compound & symmetry & method & hole eff. mass (directional harmonic avg.) [m0] \\
\hline
tetragonal Rb$_2$InH$_5$ & No. 107 & LDA & 0.857 \\